First-principles data

We ran r2SCAN on Sb2TaVO8 (space group P-1) and found that its highest spin moment of any atom is 0.000 μB.
We ran HSE06 on Ga2AlAs3 (space group P3m1) (-1.6% biaxial strain in the (10-10) plane) and found that its calculated electronic band gap is 1.41 eV.